DFT results

compound	symmetry	theory	remark	ΔH_f [eV/atom]	experiment
V2RhPd	P4/mmm	optB88-vdW	doubtful: it includes the strain energy of another functional's geometry	-0.29	-
Ca1 O5 Pb4	I4/m	DFT (PBEsol)	-	-1.46	-
C5 Fe1 O5	C2/c	DFT (LDA)	-	-0.67	-
Cu3 Ge1 O4	I-42m	TM	doubtful: it includes the strain energy of another functional's geometry	-0.81	-
Co1 Ge1 Ir1 Mo1	F-43m	rSCAN	-	0.01	-
Al3 Ga1 In3 Sb7	R3m	PET-OMAD-S+D3(BJ) (machine-learned potential)	-	0.00	-
Sc4ZrN5	I4/m	hybrid DFT (HSE06)	-	-2.08	-
Ta3Hf4	I4/mmm	MACE-MPA-0 (machine-learned potential)	-	0.16	-
Ni1 Ru7	Fm-3m	SCAN+rVV10	-	0.18	-
As4 B3 Bi2 Ga3	P3m1	r²SCAN+D3(BJ)	doubtful: it includes the strain energy of another functional's geometry	0.11	-
1T-TaSe2	P-3m1	rev-vdW-DF2	-	-0.79	-
Nb1 Pd3 Pt5	Imm2	MS0	doubtful: it includes the strain energy of another functional's geometry	-0.40	-
TiZr3Pt4	Pmmm	DFT (r2SCAN)	-	-0.98	-
Hf2ZrNbS8	P3m1	r²SCAN+D3(BJ)	-	-1.70	-
Al2 Cd1 O4	P21/m	hybrid DFT (HSE06)	-	-2.56	Al2 Cd1 O4 (cubic): formation enthalpy -1916.9 kJ/mol (298 K)
Cu3 Na1 S2	R-3m	LAK	doubtful: it includes the strain energy of another functional's geometry	-0.41	-